Simulation summary

cubic indium(III) nitride, -4.5% isotropic strain within the (110) plane by PBEsol+D3(BJ) -> energy relative to the unstrained cell 47.09 meV/atom, mean in-plane stress, positive in tension -10.57 GPa
AsCa₄ClSSe [No. 119], +0.5% uniaxial deformation along [100] by PET-MAD-S 1.6 (machine-learned potential) -> volume 25.4 Å³ per atom
titanium manganese telluride (TiMnTe₄) [No. 164] by r²SCAN -> computed band gap 0.00 eV
ordered Mg₀.₅Hg₀.₅Te [No. 156] by PBEsol (remark: without LO-TO splitting) -> top optical phonon 242 cm⁻¹